DFT results

formula; symmetry; case; functional; remark; binding energy of interstitial Ar to the vacancy (positive if they attract, without zero-point energy) [eV]; binding energy of interstitial Ar to the vacancy (positive if they attract, with zero-point energy from r2SCAN) [eV]
TiAl; P4/mmm; one Ar atom captured by the Al monovacancy, Ar coordinated by 4 Ti and 4 Al; RPBE on rescaled r²SCAN geometries; "not checked against measurements; run without spin, though r2SCAN would give the crystal moments"; 4.41; 4.42